Task: estimate the r²SCAN+rVV10 result for C-H-Si glass (37 at.% H and 9 at.% Si, balance C, 2.378 g/cm3) (remark: a learned potential made the glass; the glass is under strong stress).
Answer: Cahill-Pohl lower limit to the thermal conductivity at 300 K 2.0 W/(m·K), high-T Cahill-Watson-Pohl minimum thermal conductivity 3.6 W/(m·K), longitudinal wave velocity 10.9 km s⁻¹ and shear wave velocity 6.03 km s⁻¹

Q: What does r²SCAN+rVV10 give for Ti₀.₄₆Nb₀.₃₂Ta₀.₂₂O₂.₂₇ glass (remark: a learned potential made the glass)?
A: The Cahill-Pohl lower limit to the thermal conductivity at 300 K is 0.96 W/(m·K), the high-T Cahill-Watson-Pohl minimum thermal conductivity is 1.1 W/(m·K), the longitudinal wave velocity is 5.14 km s⁻¹ and the shear wave velocity is 2.78 km s⁻¹.

Task: estimate the r²SCAN+rVV10 result for amorphous Al50Nb35Ti15 oxide (remark: a learned potential made the glass).
Answer: Cahill-Pohl lower limit to the thermal conductivity at 300 K 1.1 W/(m·K), high-T Cahill-Watson-Pohl minimum thermal conductivity 1.4 W/(m·K), longitudinal wave velocity 6.14 km s⁻¹ and shear wave velocity 3.34 km s⁻¹

Q: What does r²SCAN+rVV10 give for Ga₀.₂₈Se₀.₇₂ glass (remark: a learned potential made the glass; its conductivities tend to be high)?
A: The Cahill-Pohl lower limit to the thermal conductivity at 300 K is 0.33 W/(m·K), the high-T Cahill-Watson-Pohl minimum thermal conductivity is 0.33 W/(m·K), the longitudinal wave velocity is 2.60 km s⁻¹ and the shear wave velocity is 1.43 km s⁻¹.

Q: What does r²SCAN+rVV10 give for TeO₂–WO₃–La₂O₃ glass (70 mol% TeO₂, 20 mol% WO₃, 10 mol% La₂O₃) (remark: a learned potential made the glass)?
A: The Cahill-Pohl lower limit to the thermal conductivity at 300 K is 0.58 W/(m·K), the high-T Cahill-Watson-Pohl minimum thermal conductivity is 0.61 W/(m·K), the longitudinal wave velocity is 3.27 km s⁻¹ and the shear wave velocity is 1.78 km s⁻¹.

Task: estimate the r²SCAN+rVV10 result for Sb₀.₄Se₀.₃₈S₀.₂₂ glass (remark: a learned potential made the glass; its conductivities tend to be high).
Answer: Cahill-Pohl lower limit to the thermal conductivity at 300 K 0.26 W/(m·K), high-T Cahill-Watson-Pohl minimum thermal conductivity 0.27 W/(m·K), longitudinal wave velocity 2.26 km s⁻¹ and shear wave velocity 1.19 km s⁻¹

Task: estimate the r²SCAN+rVV10 result for B-N-H glass (45 at.% N and 10 at.% H, balance B, 3.070 g/cm3) (remark: a learned potential made the glass; the glass is under strong stress).
Answer: Cahill-Pohl lower limit to the thermal conductivity at 300 K 2.0 W/(m·K), high-T Cahill-Watson-Pohl minimum thermal conductivity 5.1 W/(m·K), longitudinal wave velocity 14.0 km s⁻¹ and shear wave velocity 8.43 km s⁻¹

Task: estimate the r²SCAN+rVV10 result for amorphous In35Sn35Ge30 oxide (remark: a learned potential made the glass).
Answer: Cahill-Pohl lower limit to the thermal conductivity at 300 K 0.90 W/(m·K), high-T Cahill-Watson-Pohl minimum thermal conductivity 1.0 W/(m·K), longitudinal wave velocity 4.89 km s⁻¹ and shear wave velocity 2.50 km s⁻¹

Q: What does r²SCAN+rVV10 give for Si₀.₇P₀.₁₆Ca₀.₁₄O₁.₉₄ glass (remark: a learned potential made the glass; the cells have voids)?
A: The Cahill-Pohl lower limit to the thermal conductivity at 300 K is 1.0 W/(m·K), the high-T Cahill-Watson-Pohl minimum thermal conductivity is 1.2 W/(m·K), the longitudinal wave velocity is 5.61 km s⁻¹ and the shear wave velocity is 3.29 km s⁻¹.

Task: estimate the r²SCAN+rVV10 result for Zn₀.₇₇Sn₀.₂₃O₁.₂₃ glass (remark: a learned potential made the glass).
Answer: Cahill-Pohl lower limit to the thermal conductivity at 300 K 0.96 W/(m·K), high-T Cahill-Watson-Pohl minimum thermal conductivity 1.1 W/(m·K), longitudinal wave velocity 5.17 km s⁻¹ and shear wave velocity 2.58 km s⁻¹

Q: What does r²SCAN+rVV10 give for Hf₀.₃₆Ta₀.₃₃Si₀.₃₁O₂.₁₆₅ glass (remark: a learned potential made the glass)?
A: The Cahill-Pohl lower limit to the thermal conductivity at 300 K is 0.81 W/(m·K), the high-T Cahill-Watson-Pohl minimum thermal conductivity is 0.88 W/(m·K), the longitudinal wave velocity is 4.27 km s⁻¹ and the shear wave velocity is 2.36 km s⁻¹.

Q: What does r²SCAN+rVV10 give for Ti₀.₄₂Te₀.₅₈O₂ glass (remark: a learned potential made the glass)?
A: The Cahill-Pohl lower limit to the thermal conductivity at 300 K is 0.74 W/(m·K), the high-T Cahill-Watson-Pohl minimum thermal conductivity is 0.79 W/(m·K), the longitudinal wave velocity is 3.88 km s⁻¹ and the shear wave velocity is 2.21 km s⁻¹.